First-principles data

SevenNet-0 (machine-learned potential) gives tetragonal BaPb3Se3S [I4/mmm] a Γ-point frequency of the computational cell's topmost phonon branch of 189.7 cm^-1.

DFT-PBEsol predicts that Mg2Cr2O7 [C2/m] has a volume of 12 A^3/atom.

DFT-HSE06 gives a Sr-on-Ca substitution (Sr_Ca) (18-fold site) in hexagonal CaPt3PdB [P6/mmm] (25% Sr doping) a mean density of states in a window of roughly ±0.4 eV centred on EF of 0.349 states/eV per atom.

r2SCAN+SOC gives the (11-20) surface of Ga3BN2P2 [P3m1] (8.3 Å film) a CBM depth below vacuum of 4.1 eV.

DFT-r2SCAN gives tetragonal Ti2Rh8Zn3InGa2 [I4/mmm] a formation energy of -0.7 eV/atom.

DFT-HSE06 gives a neutral vacancy on the Sc sublattice (V_Sc) (3-fold site) in hexagonal Sc3P2Bi [P63/mmc] (36-atom host supercell, chemical potentials taken from the elemental phases) (remark: doubtful: it includes the strain energy of another functional's geometry) a defect formation enthalpy ΔHf of 3.7 eV.

DFT-PBEsol predicts that triclinic LiC2HO2 [P-1] has a calculated band gap Eg of 3.1 eV.

vdW-DF3-opt1 predicts that the (110) surface of Ti3MoRh2 [P4/mmm] (8.8 Å film) (remark: doubtful: it includes the strain energy of another functional's geometry) has a surface energy of 2.4 J/m².

DFT (LDA) gives neutral antisite P on the Sb sublattice (P_Sb) (site 2 of 5) in triclinic In5AlPSb5 [P1] (36-atom host supercell, chemical potentials taken from the elemental phases) (remark: doubtful: it includes the strain energy of another functional's geometry) a defect formation enthalpy ΔHf of 0.2 eV.

DFT-HSE06 predicts that tetragonal Zr3Pd5(110) [P4/mmm] (slab thickness = 12.2 Å) (remark: doubtful: it includes the strain energy of another functional's geometry) has a surface energy of 1.5 J/m².

DFT-PBEsol predicts that rhombohedral BeHgZn2S4(11-20) [R3m] (slab thickness = 7.5 Å) has a calculated band gap Eg of 1.9 eV.

DFT-PBEsol gives the neutral H interstitial (H_i) in Ta2AlC MAX phase [P63/mmc] (32-atom host supercell, chemical potentials taken from the elemental phases) a defect formation enthalpy ΔHf of 0.2 eV.